Simulation summary

r2SCAN meta-GGA gives the (011) surface plane of SnAlCuS4 (No. 74) a specific surface energy of 0.54 J/m2.
r2SCANh predicts that ordered PbHf0.0625Ti0.9375O3 (No. 225) has a mass per unit volume of 8.47 g/cm^3 and an energy above the lowest-energy combination of other phases of 35 meV/atom.